Calculated properties

crystal & symmetry & theory & remark & energy of mixing from Cs2LiVO4 and Cs2AgVO4 in the Cmc21 structure [meV/atom] \\
\hline
Cs4LiAgV2O8 & Cm & r²SCAN+rVV10 & doubtful: it includes the strain energy of another functional's geometry & 5.893 \\